Simulation summary

| Formula | Space group | System | Functional | Remark | Result | experiment |
|---|---|---|---|---|---|---|
| tetragonal Hg4NiRh | I4/mmm, no. 139 | - | PBEsol | - | density of states N(E) averaged over approximately E_F ± 0.4 eV 0.432 states/eV per atom; G_H 44.17 GPa; polycrystalline Young's modulus (Hill) 116.3 GPa; highest phonon frequency at q = 0 for the cell used in the calculation 217.2 cm⁻¹; Hill-averaged Poisson ratio 0.316; longitudinal sound velocity v_l (polycrystalline) 3.511 km/s | - |
| tetragonal Ag2AlBSe4 | I-4, no. 82 | - | HSEsol | - | calculated direct band gap 2.299 eV | - |
| cubic CuFr2I6Mo | Fm-3m, no. 225 | at 1.5 GPa | r2SCAN | not the ground state; without LO-TO splitting | highest phonon wavenumber at q = 0 (without LO–TO splitting) 173 cm⁻¹ | - |
| ZrTaN2 | P-3m1 | - | LDA | - | density of states N(E) averaged over approximately E_F ± 0.2 eV 0.395 states/eV per atom; ⟨v_F⟩ 5.076 10⁵ m/s | - |
| cubic AsCu3Te4 | P-43m, no. 215 | at 0.5 GPa | mBEEF | - | cell volume per atom 25.8 Å3/atom | - |
| rhombohedral GaO6V3 | R3, no. 146 | - | MACE-MPA-0 (machine-learned potential) | - | bulk modulus B 193 GPa | - |
| Hg3ZnTe4 | Amm2 | - | r2SCAN | - | calculated density 7.258 g/cm³; mean distance to the closest neighbouring atom 2.752 Å; a 4.558 Å; cell length b 9.137 Å; cell length c 12.94 Å; average distance between Hg and its 4 nearest neighbours 2.833 Å | - |
| triclinic MoNbW2 | P-1, no. 2 | - | LDA | doubtful: it includes the strain energy of another functional's geometry | E_mix (ref. WMo and WNb, both P21/m) -44.44 meV atom⁻¹ | - |
| tetragonal O4SiTi | I-4m2, no. 119 | - | LDA | - | bulk modulus B 122 GPa | - |
| Sr3Ta2O8 | R-3m | - | SevenNet-0 (machine-learned potential) | - | formation energy from the elements -3.00 eV per atom | - |
| CaLi2 | Fd-3m | - | HSE12s | - | density of states N(E) averaged over approximately E_F ± 0.2 eV 0.675 states/eV per atom | - |
| cubic Be4O3Te | P-43m, no. 215 | - | HSE06 | doubtful: it includes the strain energy of another functional's geometry | formation energy from the elements -1.50 eV per atom | - |
| tetragonal Al4CaRhSi2 | P4/mmm, no. 123 | - | PET-OMAD-S (machine-learned potential) | - | bulk modulus B 87 GPa | - |
| Zr2AlC | R-3m | - | PBEsol | - | density of states N(E) averaged over approximately E_F ± 0.2 eV 0.358 states/eV per atom; ⟨v_F⟩ 4.570 10⁵ m/s; direction-averaged Drude plasma frequency 3.849 eV; Drude plasma frequency for light polarized in the basal plane 4.422 eV; c-axis Drude plasma frequency 2.307 eV; orientationally averaged ρλ figure of merit 18.29 10⁻¹⁶ Ω m² | - |
| RbTl2TaO4 | Cm | - | SevenNet-l3i5 (machine-learned potential) | - | lowest Γ-point phonon frequency excluding acoustic modes (imaginary reported as negative) 19.87 cm⁻¹ | - |
| Sc4Co | I4/m | +1% biaxial strain in the (100) plane, other dimensions held | PBEsol | without LO-TO splitting | highest phonon wavenumber at q = 0 (without LO–TO splitting) 235 cm⁻¹ | - |
| monoclinic Hg2Se3TeZn2 | Cm, no. 8 | +2.4% biaxial strain in the (001) plane, other dimensions held | r2SCAN | - | mean distance to the closest neighbouring atom 2.565 Å; smallest first-neighbour distance of selenium 2.470 Å; longest Se bond length in the first coordination shell 2.716 Å | - |
| trigonal In2NP | P3m1, no. 156 | +1.5% biaxial strain in the (0001) plane, other dimensions held | HSE06 | - | calculated bandgap 0.00 eV | - |
| tetragonal C4Cr | P4/mnc, no. 128 | - | PET-OMat-S (machine-learned potential) | - | G_H 42.05 GPa; polycrystalline Young's modulus (Hill) 113.3 GPa; highest phonon frequency at q = 0 for the cell used in the calculation 1444 cm⁻¹; Hill-averaged Poisson ratio 0.347; longitudinal sound velocity v_l (polycrystalline) 7.074 km/s; polycrystalline shear wave velocity 3.421 km/s | - |
| BaSr2ZrAl2O9 | P-3m1 | - | r2SCAN+SOC | - | cell volume per atom 12.3 Å3/atom | - |
| cubic CaF6Ti | Fm-3m, no. 225 | - | HSE06 | - | calculated bandgap 7.05 eV | - |
| InAl3As3P | Pm | - | AM05 | doubtful: it includes the strain energy of another functional's geometry | formation energy from the elements -0.36 eV per atom | - |
| orthorhombic Al6Cd2W3Zn | Fmmm, no. 69 | - | r2SCAN | - | density of states N(E) averaged over approximately E_F ± 0.4 eV 0.111 states/eV per atom; highest phonon frequency at q = 0 for the cell used in the calculation 378.7 cm⁻¹; E_mix (ref. WZnAl2 and WCdAl2, both I4/mmm) 11.63 meV atom⁻¹ | - |
| monoclinic F8Y2Zn | C2/m, no. 12 | - | r2SCAN | - | cell volume per atom 13.1 Å3/atom | - |
| rutile GeO2 | P42/mnm | - | rigid-ion Morse (force field) | - | total energy with respect to the Pa-3 structure -334.8 meV atom⁻¹ | - |
| Cu2GaBSe4 | I-4 | - | r2SCAN | - | CBM effective mass 0.13 m₀ | - |
| tetragonal Fe8Pd | I4/mmm, no. 139 | - | r2SCAN | - | calculated bandgap 0.00 eV | - |
| tetragonal Ti4W | I4/m, no. 87 | - | r2SCAN | - | density of states N(E) averaged over approximately E_F ± 0.2 eV 1.520 states/eV per atom | - |
| Nb10FeCo | I4/mmm | - | r2SCAN | - | total magnetic moment per atom 0.13 Bohr magnetons per atom | - |
| orthorhombic KO3Ta | Cmmm, no. 65 | - | PBEsol | without LO-TO splitting | highest phonon wavenumber at q = 0 (without LO–TO splitting) 808 cm⁻¹ | KO3Ta (phase not stated): highest zone-centre phonon = 837 cm⁻¹ (12 K, LO4 mode, infrared) |
| tetragonal AgGa3 | P4/mmm, no. 123 | - | SG4 | - | lowest Γ-point phonon frequency excluding acoustic modes (imaginary reported as negative) 30.84 cm⁻¹ | - |
| tetragonal CaH8Sr3 | I4/mmm, no. 139 | - | HSE12s | - | elastic stiffness constant C13 18.44 GPa; elastic stiffness constant C33 80.16 GPa; elastic stiffness constant C44 26.68 GPa; Hill-averaged Poisson ratio 0.209; longitudinal sound velocity v_l (polycrystalline) 5.301 km/s; polycrystalline shear wave velocity 3.215 km/s | - |